Computed values

We ran DSH on Mg3PbSeTe3 [P3m1] and found that its calculated smallest direct gap is 2.699 eV.
We ran MACE-MPA-0 (machine-learned potential) on Ba2KO5Ta [Immm] and found that its volume is 18 Å3/atom.